Within PET-OMAD-S (machine-learned potential), rhombohedral ordered Na2S0.5Se0.5 in No. 166 is found to have an E_f of -1.05 eV atom⁻¹.
Within MACE-MPA-0 (machine-learned potential), cubic TiMnRhSi in No. 216 is found to have an E_f of -0.72 eV atom⁻¹.
rhombohedral Hf2V3Ni in No. 166 was studied in optB88-vdW, where its E_f equals -0.18 eV atom⁻¹.
orthorhombic Be2Cd3SSe4 in No. 44 was studied in PBEsol, where its E_f equals -0.63 eV atom⁻¹.